First-principles data

Formula & Symmetry & System & Theory & Remark & Result \\
\hline
[GeF2(H2O)] + F⁻ = [GeF3]⁻ + H2O in water & - & - & PBE0-D3(BJ)/SMD//B3LYP-D4 with 12 explicit outer waters & the same calculation in ωB97M-V/SMD missed its lab check; the method's mean absolute error on like measurements is 3.3 log units & log₁₀ K_bind (25 °C) 2.4 \\
initially clean Cu(110) with 5.6 N atoms added per nm² & - & recoil ejection of N from the surface, individual trajectory of nitrogen recoiling perpendicularly outward from the very top of the slab, initial kinetic energy 5.747 eV, 4 N–Cu bonds to the surface, 0 K, 0.72 nm² cell & r2SCAN molecular dynamics & - & m(N) within the atomic spheres at t = 104.04 fs 1.90 Bohr magnetons \\
non-crystalline In-Ga oxide of metal composition In:Ga = 1:1 & - & O atom (bonded to 1 In and 2 Ga at 1.85 to 2.17 Å), melt-quench model no. 6, without defects & LAK on r2SCAN geometries & such values missed their lab check; a learned potential made the glass & C_Q(¹⁷O) 3.61 MHz \\
beta-Si3N4 & - & interstitial B atom (B_i), chemical potentials referenced to the elemental phases & HSE06 & a lower state may be missing; the guest may have taken a host atom's site; not checked against measurements & formation energy in the -3 charge state with the Fermi level at the valence band maximum 17.97 eV \\
Ba4Zr3O10 in the Ruddlesden-Popper structure & - & film, (001) orientation, -2% biaxial strain, space group No. 64 (Cmce) & HSE06 on r2SCAN+rVV10 geometries & not checked against measurements; the Ruddlesden-Popper cell can't hold tilts that may lower it & calculated VBM–CBM gap 5.03 eV \\
TaSi2 & P6_222, No. 180 & unsupported Ø 0.87 nm nanowire with [0001] axial orientation, made, modeled as a periodic Ta9Si18 cell of 27 atoms & r²SCAN & partly reconstructed from the ideal cut; magnetic here, unlike the bulk, perhaps spuriously & average relaxation-induced bond strain with respect to the ideal as-cut geometry -0.3 %; largest center-to-center distance between atoms across the nanowire 8.0 angstrom \\
α-cristobalite SiO2(101) with 4.9 single silanols per nm² & - & reaction Ga-O-H* + ZrCl4 → Ga-O-ZrCl3* + HCl (next cycle's ligand exchange; following O-H* + GaMe3 → O-GaMe2* + CH4 and then O-GaMe2* + H2O → O-GaMe(OH)* + CH4 and then O-GaMe(OH)* + H2O → O-Ga(OH)2* + CH4; the grafted Ga is bonded to one O and one OH of the surface), 1.63 nm² cell & r2SCAN+rVV10 & not checked against measurements; the starting surface has a lower form & reactant adsorption energy (negative if bound) -1.76 eV; reaction energy from separated reactants to separated products -0.43 eV; overall reaction energy at the most favourable site found (isolated reactants → isolated products) -0.64 eV; pre-desorption reaction energy E_rxn (vs. separated reactants) -0.77 eV; energy required to desorb the gaseous product 0.34 eV \\
hydroxylated α-Al2O3(0001), with 15.3 bridging OH per nm² & - & O atom (in a molecule with no bond to the surface; bonded to C; one of 2 alike) of intact adsorbed CoCp(CO)2, coverage 0.73 per nm² & r2SCAN ΔSCF on r2SCAN+rVV10 geometries & its lab check passed, but had no case like this & binding energy Eb of the oxygen 1s level with respect to the vacuum level of the surface without adsorbates (calibrated to one measured line) 538.33 eV; EB(O 1s) − EB(substrate O 1s) 4.09 eV; initial-state component of the O 1s binding energy shift with respect to the substrate line 4.00 eV; ΔBE_final(O 1s) vs. substrate peak 0.09 eV \\
hydroxylated In2O3 (bixbyite) (111), 3.4 bridging OH/nm^2 & - & reaction O-SnI3* + H2O → O-SnI2(OH)* + HI (co-reactant's ligand exchange; following O-H* + SnI4 → O-SnI3* + HI; the grafted Sn is bonded to one O and one OH of the surface), 1.78 nm² slab cell & transition-state theory on rev-vdW-DF2//r2SCAN+rVV10 & r2SCAN+rVV10 missed its lab check on barriers; a higher saddle may lie on the way; a lower path may exist; the barrier may be largely the molecule's release from another site; the products lie above the transition state & log10 of the rate in s⁻¹ per unoccupied site for gas-phase reactant at 1 Torr crossing the barrier at 200 °C -2.8; log10 of the rate in s⁻¹ per unoccupied site for gas-phase reactant at 1 Torr crossing the barrier at 300 °C -1.9; log10 of the rate in s⁻¹ per unoccupied site for gas-phase reactant at 1 Torr crossing the barrier at 400 °C -1.2; log10 of the rate coefficient in s⁻¹ for crossing the barrier out of the adsorbed state at 100 °C -5.1; log10 of the rate coefficient in s⁻¹ for crossing the barrier out of the adsorbed state at 200 °C -1.2; log10 of the rate coefficient in s⁻¹ for crossing the barrier out of the adsorbed state at 300 °C 1.4 \\
HfSiO4 & I4_1/amd, No. 141 & substitutional Ru on the Si site (Ru_Si) & DD-RSH-CAM & - & Ru–O nearest-neighbour bond length for charge -1 1.87 angstrom; off-center displacement of Ru (charge state -1) 0.01 angstrom; Ru–O nearest-neighbour bond length for charge -2 1.91 angstrom; off-center displacement of Ru (charge state -2) 0.34 angstrom; Ru–O nearest-neighbour bond length for charge -3 1.97 angstrom; off-center displacement of Ru (charge state -3) 0.95 angstrom \\
amorphous HfO2 with 6.7 OH per nm² & - & band of the Hf-Cl stretch of Cl bonded to Hf (mixed with the antisymmetric Hf-O stretch of OH bonded to two Hf; Hf-O stretch of OH bonded to two Hf; 2 modes per cell) at the reacting site before the step O-H* + O-HfCl3* → (O)2HfCl2* + HCl (earlier: HfCl4 binds at O-H and loses Cl as HCl), 1.2 nm² cell & rev-vdW-DF2 & one small patch, and a learned potential made the glass & average bond length for the stretching mode 2.358 angstrom \\
clean GaN(10-10) slab & - & F atom (bonded to C; F-C 1.37 Å; one of 4 alike) of intact adsorbed hexafluorobutadiene, adsorption density 1.01 nm⁻² & r2SCAN ΔSCF on r2SCAN+rVV10 geometries & not checked against measurements & F 1s core-level shift vs. gas-phase C4F6 (F bonded to C, F–C bond length 1.31 Å) -3.61 eV; initial-state part of the F 1s shift (relative to F bonded to C in gaseous C4F6, F-C 1.31 Å) -1.90 eV; final-state (screening) part of the F 1s shift (relative to F bonded to C in gaseous C4F6, F-C 1.31 Å) -1.71 eV \\
AlGa7As8 & F-43m, No. 216 & substitutional Ru on the Al site (Ru_Al), ordered alloy & DD-RSH-CAM & - & Ru–As nearest-neighbour bond length for charge -2 2.43 angstrom; off-center displacement of Ru (charge state -2) 0.01 angstrom \\
clean TiN(100) slab & - & surface Ti atom (bonded to 5 N, and to C of the adsorbate; 0.1 Å above the adsorbate-free surface's top heavy atom) beside the adsorbed product of the step AlMe2(OiPr) → AlMe(OiPr)* + Me*, adsorption density 0.86 nm⁻² & RPBE ΔSCF on r2SCAN+rVV10 geometries & its lab check passed, but had no case like this; the program warned about the relaxation's electronic state; the product may have lower forms & EB(Ti 2p3/2) − EB(substrate Ti 2p3/2) 0.22 eV \\
Al3Ni2 & P-3m1, No. 164 & F at a vacancy of Ni near Ni on Al's site, on one Al 2d site & r²SCAN & another form has nearly the same energy & distance from the F defect atom to the nearest Ni site of the perfect lattice 1.08 angstrom \\
the reaction CHCHC* → CHC* + CH* on Al/Cu-terminated η2-CuAl(001) (axes b < c < a) & - & - & RPBE//rev-vdW-DF2 & not checked against measurements & reaction energy E_rxn, non-interacting separate adsorbates 0.39 eV \\
amorphous In-Ga-Zn oxide (In:Ga:Zn = 1:4:1) & - & Zn atom (bonded to 5 O; 3.61 Å from the defect) at an O vacancy (charge 0; the missing O was bonded to 2 Ga and 1 Zn; nearest metals Ga at 1.5 Å, Ga at 1.6 Å, Zn at 2.2 Å, Zn at 3.6 Å and Zn at 3.6 Å) & LAK on r2SCAN geometries & such values missed their lab check; a learned potential made the glass & ⁶⁷Zn quadrupole coupling C_Q (eQV_zz/h) 22.6 MHz \\
bare Nb(110) & - & ordered monolayer of the thiol C12H26S (R-SH → RS* + ½ H2, R = dodecyl), 5.21 molecules per nm², 2 per cell & optB88-vdW on rev-vdW-DF2 geometries & not checked against measurements; noisy by about 0.05 eV & work function Φ of the uncoated substrate 4.70 eV \\
pristine tungsten (110) substrate & - & surface W atom (bonded to 10 W, and to Si of the adsorbate; 0.1 Å above the adsorbate-free surface's top heavy atom; one of 3 alike) beside reacted SiCl2 (split into ClSi (on W) and Cl (on W)), adsorption density 0.88 nm⁻² & RPBE ΔSCF on r2SCAN+rVV10 geometries & its lab check passed, but had no case like this; other products may be lower & W 4f7/2 binding energy (referenced to the Fermi level, calibrated to one measured line) 31.24 eV; EB(W 4f7/2) − EB(substrate W 4f7/2) -0.15 eV \\
the aqueous cleavage of the Si-N bond of Si(OH)3-NHSiH3 (a cluster model of silicon nitride) by F⁻ & - & 4 further explicit waters, etchant at 1 mol/L, associative path & r2SCAN-D4/SMD//B3LYP-D4 & this method missed its lab check; the change with temperature is unreliable; ωB97M-V's Si-N barriers are far below those from measured etch rates & log10 of the pseudo-first-order Eyring rate constant per bond in s⁻¹ at 80 °C and 1 mol/L etchant 4.7 \\
amorphous phase of As2Se3 & - & reaction As-Se + HF → As-F + H-Se of one molecule with one As-Se bond, one representative site, d(As–Se) = 2.41 Å, ∠As–Se–As = 94°, attacked As bound to 3 Se, leaving Se to 2 As & rev-vdW-DF2 on r2SCAN+rVV10 geometries & not checked against measurements; a learned potential made the glass & energy of the unreacted molecule adjacent to the bond vs. the isolated molecule and guest-free glass -0.40 eV \\
bare m-ZrO2(001) in a rearranged geometry after 1:2 exchange of oxygen for bromine at 5.6 O sites/nm² & - & reaction O(surface) + Br2(g) → 2 Br(surface) + 1/2 O2(g), lateral cell area of 1.07 nm² & r2SCAN+rVV10 & not checked against measurements; a rebuilt layer, which a real surface needn't reach & average reaction energy from zero to this coverage 0.13 eV \\
Ge(100)-(2×1), with one OH and one H on each dimer, and every OH on the same side of the row & - & surface O atom (bonded to Ge, and to Al of the adsorbate; level with the adsorbate-free surface's top heavy atom) beside the adsorbed product of the step O-H* + AlMe2(OiPr) → O-AlMe(OiPr)* + CH4, coverage 0.78 per nm² & PBEsol ΔSCF on r2SCAN+rVV10 geometries & its lab check passed, but had no case like this; the product may have lower forms & binding energy Eb of the oxygen 1s level with respect to the vacuum level of the surface without adsorbates (calibrated to one measured line) 534.53 eV \\
dangling-bond Si atom (neighbours: two N, one O) exchanged for As, near the interface of Si4O5N2 on Si(001) & - & within non-crystalline Si4O5N2, 1.9 Å from interface no. 1 & r²SCAN & one site in one model; one charge is only metastable; the same calculation in HSE06 missed its lab check & Fermi energy relative to the Si VBM at which charge states 0 and -1 are equally stable 1.71 eV \\
hydrogen interstitial in a-SnO2 & - & EF − E_CBM = 0, Δμ = 0 with respect to ½H2 & DD-PBE0 & a learned potential made the glass; not checked against measurements & standard deviation of the defect formation energy across sites (q = +1) 0.29 eV; site-to-site standard deviation of the defect formation energy (q = -1, hydride only for q = -1) 0.58 eV \\
reaction Cu(P(CH3)3)(acac)(g) + 2.806 Al(CH3)3(g) → CuAl2(s) + 0.8056 Al(acac)(CH3)2(g) + P(CH3)3(g) + 0.4861 CH2CCHCCH(g) + 7/18 CO(g) + 119/24 CH4(g) & - & acac: acetylacetonate & ωB97M-V with measured sublimation enthalpies and rev-vdW-DF2's formation energy of the solid & this method missed its lab check & reaction enthalpy at 298 K -2.11 eV \\
the reaction NiCp(NO)* → Ni(cyclo[CCHCHCHCH])(NO)* + H* on Ni-terminated δ-Ni2Si(100) (axes b < a < c) precovered with 15.3 Si per nm² & - & 1.05 nm² cell & rev-vdW-DF2 & this method missed its lab check on clean surfaces' barriers; the surface itself rearranges; an adsorbed state may be short-lived; a lower path, on which other bonds change too, may exist & reverse activation barrier from the separately adsorbed products 2.65 eV \\
gaseous Ti(CF3)4 & - & name: tetrakis(trifluoromethyl)titanium & ωB97M-V//ωB97X-D3(BJ) & - & anion relaxation energy (E_relaxed − E_neutral geometry) -0.67 eV \\
Si-Ge bond oxidation in an aqueous medium with ClO⁻ as the oxidant (SiGe represented by a SiH2(OH)-GeH3 cluster) & - & +3 explicit H2O, 1 M etchant, 1-step oxidation & ωB97M-V/C-PCM//B3LYP-D4 & this method missed its lab check; the change with temperature is unreliable; only the oxidant's O transfer was searched, and its Cl transfer may be much faster; ωB97M-V's barriers for Ge and SiGe are far above those from measured etch rates & log10 of the pseudo-first-order Eyring rate constant per bond in s⁻¹ at 80 °C and 1 mol/L etchant 6.5 \\
Ru(0001) surface carrying 1.3 adsorbed iodine atoms per nm², with no termination before adsorption & - & lateral cell area of 0.76 nm² & r2SCAN+rVV10 & - & N_broken (back bonds, per cell) 0 \\
free-standing (110)-cut membrane of rutile-structured TiO2 (P42/mnm) comprising 6 cationic layers & - & bare 2×1 supercell of 38 Å² with 2 In substituting for Ti and 1 O vacancy, dopants in cation layer 2 from the surface & r2SCAN+rVV10 & not checked against measurements & mean bond-vector displacement upon doping in cation plane 1 from the face nearest the dopants 0.35 angstrom; mean bond-vector displacement upon doping in cation plane 2 from the face nearest the dopants 0.38 angstrom; mean bond-vector displacement upon doping in cation plane 3 from the face nearest the dopants 0.09 angstrom; mean bond-vector displacement upon doping in cation plane 4 from the face nearest the dopants 0.05 angstrom; mean bond-vector displacement upon doping in cation plane 5 from the face nearest the dopants 0.02 angstrom; mean bond-vector displacement upon doping in cation plane 6 from the face nearest the dopants 0.01 angstrom \\
C & Fd-3m & S on C's site, charge -1, spin 1/2, about C2v symmetry, nucleus: C with 4 C at 1.53 to 1.58 Å, 2.67 Å from the atom with the most spin, mean of 2 alike & r2SCAN on HSE06 geometries & probably depends on the cell's size; in a test radical the isotropic part was over 25% off the all-electron value & A_iso(¹³C) 70.7 MHz; ¹³C anisotropic hyperfine parameter b (A∥ = a + 2b) 0.56 MHz \\